* one Cr atom on free-standing monolayer 1T-HfS2 with one S vacancy in the upper face, where it lands from above: r2SCAN+rVV10 net atomic charge of Cr from Bader analysis 0.34 e, Hirshfeld magnetic moment of Cr 4.35 μB, net magnetic moment (spin) 4 μB, shortest Cr-S distance 2.52 Å, shortest Cr-Hf distance 2.91 Å